Simulation summary

Q: What does r2SCAN+rVV10 give for an unsupported 4-cation-layer (111) slab cleaved from ferroelectric o-ZrO2 (Pca21) (uncapped clean surfaces, c-axis polar) (remark: not checked against measurements)?
A: The mean QTAIM charge of the cations in cation plane 1 from the surface at the positive end of the polarization is 2.63 e, the mean QTAIM charge of the cations in cation plane 2 from the surface at the positive end of the polarization is 2.68 e, the mean QTAIM charge of the cations in cation plane 3 from the surface at the positive end of the polarization is 2.68 e and the mean QTAIM charge of the cations in cation plane 4 from the surface at the positive end of the polarization is 2.65 e.

Task: estimate the r2SCAN+rVV10 result for a free-standing (112) film of 8 cation layers cut from tetragonal (P42/nmc) HfO2 (indexed on a 3.6 × 3.6 × 5.2 Å cell, with 4 H2O taken up on each face per 36 Å² cell) (remark: not checked against measurements; it may have no barrier to the lower form; only metastable).
Answer: mean cation Bader charge QB in cation layer 1 from the surface, averaged over the upper and lower faces 2.67 e, mean cation Bader charge QB in cation layer 2 from the surface, averaged over the upper and lower faces 2.67 e, mean cation Bader charge QB in cation layer 3 from the surface, averaged over the upper and lower faces 2.67 e and mean cation Bader charge QB in cation layer 4 from the surface, averaged over the upper and lower faces 2.67 e